DFT results

bare Mo(110), band of the N-H stretch of NH bonded to two Mo and N (one mode per cell) at the reacting site after the step N2H4 → NHNH2* + H* (N2H4 dissociates at a bond to H), 1.1 nm² cell | r2SCAN+rVV10 (remark: not checked against measurements; the product may have lower forms) | surface-normal component of the infrared intensity per cell: 2.2 km/mol
α-cristobalite SiO₂(101) with a single-silanol density of 4.9 nm⁻², band of the antisymmetric C-H stretch of CH3 bonded to C (4 modes per cell) at the reacting site after the step O-H* + Hf(MeCp)2Me(OMe) → O-Hf(MeCp)2Me* + MeOH, supercell cross-section 1.6 nm² | rev-vdW-DF2 (remark: not checked against measurements; the product may have lower forms) | surface-normal component of the infrared intensity per cell: 8.3 km/mol
(0001) surface of β-Si₃N₄ bearing 6.0 NH₂ and 6.0 NH per square nanometer, band of the rock of BH2 bonded to B and N (one mode per cell) at the reacting site after the step N-H* + B2H6 → N-B2H5* + H2, supercell cross-section 1.5 nm² | PBEsol (remark: not checked against measurements; the product may have lower forms; rough, from few k-points) | total in-plane IR intensity per cell (both components added): 74 km/mol
amorphous InGaZnO4 with 6.9 OH per nm², band of the antisymmetric deformation of SiH3 bonded to O (mixed with the umbrella of SiH3 bonded to O; Si-O stretch of O bonded to Ga and Si; the higher in wavenumber of 2 such; one mode per cell) at the reacting site before the step O-SiH3* + H2O → O-SiH2(OH)* + H2 (earlier: SiH3(NiPr2) binds at O-H and loses NiPr2 as HNiPr2), 1.2 nm² cell | PBEsol (remark: not checked against measurements; one small patch, and a learned potential made the glass; rough, from few k-points) | total in-plane IR intensity per cell (both components added): 190 km/mol
HfO₂(-111) (monoclinic, hydroxylated, terminal OH 2.3/nm², bridging OH 2.3/nm²), band of the torsion of OH bonded to Hf (mixed with the Hf-O stretch of OH bonded to Hf; one mode per cell) at the reacting site before the step O-H* + AlEt3 → O-AlEt2* + C2H6, supercell cross-section 1.3 nm² | rev-vdW-DF2 (remark: not checked against measurements) | surface-normal component of the infrared intensity per cell: 44 km/mol
H₂S/zb-ZnS(110) (one molecule per top-layer Zn, 1/3 dissociated into SH and H), band of the free S-H stretch of hydrogen-bonded SH2 bonded to Zn (one mode per cell) at the reacting site after the step S-H* + HfCl4 → S-HfCl3* + HCl, supercell cross-section 1.2 nm² | r2SCAN+rVV10 (remark: not checked against measurements; the product may have lower forms) | surface-normal component of the infrared intensity per cell: 0.4 km/mol
clean 2×1-reconstructed Si(001) surface, band of the Si-H stretch of SiH bonded to three Si (one mode per cell) at the reacting site after the step Ge2H6(g) → Ge2H5* + H* (at neighbouring atoms of two dimers in one row (bare Si and bare Si)), supercell cross-section 2.4 nm² | r2SCAN+rVV10 (remark: not checked against measurements; the product may have lower forms) | surface-normal component of the infrared intensity per cell: 11 km/mol
Ru(0001) (clean), band of the C-H stretch of CH bonded to two C and Co (5 modes per cell) at the reacting site after the step CoCp(CO)2 → Co(C5H5)(CO)* + CO*, supercell cross-section 1.0 nm² | r2SCAN+rVV10 (remark: not checked against measurements; the product may have lower forms) | surface-normal component of the infrared intensity per cell: 0.5 km/mol